Computed values

crystal, symmetry, method, remark, net magnetic moment μ [μB/atom]
Cu2MgSnTe4, I-42m, r2SCAN+rVV10, -, 0.00
Ti3CO, C2/c, r2SCAN meta-GGA, -, 0.00
TiTaRu2, Fm-3m, r2SCAN meta-GGA, -, 0.00
Zr2ON2, C2/m, r2SCAN meta-GGA, -, 0.00
Bi2CuO4, P4/ncc, r2SCAN+U, -, 0.00
Fe3B4, Immm, r2SCAN meta-GGA, -, 0.00
Li3MoO4, Pmmn, r2SCAN meta-GGA, -, 0.00
ScInTe3, Cmc21, r2SCAN+rVV10, -, 0.00
Ti3Pd2, I4/mmm, r2SCAN meta-GGA, -, 0.00
Mg3Ni, P42/mnm, r2SCAN meta-GGA, -, 0.00
Ba2MgB6O12, R-3, r2SCAN meta-GGA, -, 0.00
Bi2Ga4O9, Pbam, r2SCAN meta-GGA, -, 0.00
α-RbN3, -, r2SCAN+rVV10, -, 0.00
Cs2V5O13, I4mm, r2SCAN+U, -, 0.00
Ba3FeSbO7, Cmcm, r2SCAN meta-GGA, -, 0.00
Mg(NH3)2Cl2, Imma, r2SCAN+rVV10, -, 0.00
Ho2Co2GeC, Immm, r2SCAN meta-GGA, 4f moments left out, 0.00
AgAlSeS, Pmm2, r2SCAN+rVV10, -, 0.00
BiInS, C2/m, vdW-DF3-opt2, -, 0.00
AlZr4N3, Pm-3m, r2SCAN meta-GGA, -, 0.00
Ga2O3, Cc, r2SCAN meta-GGA, -, 0.00
MoMn3B4, Pm, r2SCAN meta-GGA, -, 0.91
CsSe4, Pbcm, r2SCAN+rVV10, -, 0.00
Ca5(BO3)3F, Cm, r2SCAN meta-GGA, -, 0.00
MgSiAsP, I212121, r2SCAN meta-GGA, -, 0.00
ScNi3Ga2, P63/mmc, r2SCAN meta-GGA, -, 0.00
Hf2TiO6, P42/mnm, r2SCAN meta-GGA, -, 0.00
Al2Se2S, Cc, r2SCAN meta-GGA, -, 0.00
enargite-type Cu3PS4, -, r2SCAN meta-GGA, -, 0.00
KCuPO4·H2O, P21/c, r2SCAN+U, the magnetic order is undecided, 0.00
MgSi7P10, P1, r2SCAN meta-GGA, -, 0.00
Tc3Co, P63/mmc, r2SCAN meta-GGA, the magnetic order is undecided, 0.15